Simulation summary

Compound, Symmetry, Method, Result
TlPuF4 (thallium plutonium fluoride), P4/mmm, r2SCAN+U, ⟨q_Bader⟩(Tl) 0.89 e; ⟨q_Bader⟩(Pu) 2.35 e; ⟨q_Bader⟩(F) -0.81 e
FeSiP3O11, R-3c, r2SCAN+U, electron density-of-states effective mass 46 mₑ; electron effective density of states (Nc) at room temperature 7.7e+21 cm⁻³; ΔE to next CB (same spin) 0.00 eV; hole effective mass 19 mₑ; density of states effective mass of holes 14 mₑ; 300 K effective density of valence-band states N_V 1.4e+21 cm⁻³
PdAl2Cl8, P21/c, HSE, calculated bandgap 3.1 eV
beta-SrSi2, -, r²SCAN, Sr 4d PDOS at E_F (states/eV/Sr atom) 0.20; Si 3p PDOS at E_F (states/eV/Si atom) 0.23
intermetallic TiV5Mo6, Immm, r²SCAN, "number of 3d electrons per titanium atom in filled states 2.9; titanium 3d band centre (filled states only, Fermi level at zero) -1.54 eV; number of 3d electrons per vanadium atom in filled states 3.9; vanadium 3d band centre (filled states only, Fermi level at zero) -1.56 eV; number of 4d electrons per molybdenum atom in filled states 5.4; molybdenum 4d band centre (filled states only, Fermi level at zero) -2.05 eV"
delafossite LaCuO2, R-3m, r²SCAN, electron density-of-states effective mass 1.9 mₑ; electron effective density of states (Nc) at room temperature 6.6e+19 cm⁻³; E_CB2 − E_CB1 1.56 eV; hole effective mass 3.5 mₑ; density of states effective mass of holes 15 mₑ; 300 K effective density of valence-band states N_V 1.5e+21 cm⁻³
PuLaO2Te, I4mm, r²SCAN, 300 K effective density of valence-band states N_V 8.7e+20 cm⁻³; ΔE to next VB (same spin) 0.29 eV; absolute VBM↑–VBM↓ separation 1.08 eV
Rb2ZnTiS4, Fddd, r2SCAN+rVV10, cell volume per atom 28 Å3/atom